Simulation summary

SiO2 with the LAU topology at 216 K and 3 bar, Kr/Ar mixture, 10% Kr; PBE-D4; selectivity α: 74.9